Simulation summary

* Sc2InAl [Fm-3m]: r2SCAN meta-GGA formation energy -0.46 eV per atom